Crystal; Space group; Case; Theory; Remark; Result
isolated neutral Cl–Mo atom pair; -; lowest of the calculated electronic states; scalar-relativistic r2SCAN; -; "E_HOMO at R = 0.6 Å -4.67 eV; E_HOMO at R = 0.7 Å -3.93 eV; E_HOMO at R = 0.8 Å -4.56 eV; E_HOMO at R = 0.9 Å -4.60 eV; E_HOMO at R = 1 Å -3.68 eV; E_HOMO at R = 1.1 Å -3.74 eV"
amorphous In-Ga-Zn oxide (In:Ga:Zn = 1:3:2); -; "O atom (bonded to 3 Ga; 3.34 Å from the defect) at an O vacancy (charge +2; the missing O was bonded to 1 In, 1 Ga and 1 Zn; nearest metals Zn at 2.4 Å, In at 2.9 Å, Ga at 3.2 Å, Ga at 3.3 Å and Ga at 3.4 Å)"; LAK on r2SCAN geometries; "such values missed their lab check; a learned potential made the glass"; oxygen-17 quadrupolar coupling C_Q 5.11 MHz
c-boron phosphide; -; chromium-on-boron substitution, neutral charge state, spin moment 3 μB, defect density 1×10²⁰ cm⁻³, within the RTA at 300 K; HSE06 (partly with r2SCAN force constants) + T-matrix and Boltzmann transport; "the same calculation in r2SCAN missed its lab check; leaves out scattering by the defect's spin or reorientation; rough, as its electronic state depends on the k-points; rough, as an atom is too loosely held to be harmonic"; "phonon frequency at 50% thermal conductivity accumulation 8.0 THz; phonon mean free path ℓ at which the normalised accumulated κ is 50% 43 nm"
wurtzite AlN; P63mc; interstitial Cl, with the pure elements as reservoirs; HSE; "a lower state may be missing; not converged with the cell's size; not checked against measurements"; "defect formation energy at mid-gap 7.08 eV; stable charge state q at midgap EF 1 e; formation energy in the +1 charge state with the Fermi level at the valence band maximum 4.28 eV; formation energy in the -1 charge state with the Fermi level at the valence band maximum 10.44 eV"